{"formula": "rock-salt NiH", "case": "element: H", "xc": "r2SCAN, harmonic", "root-mean-square displacement of H along one axis at 298 K by r2SCAN [Å]": 0.167}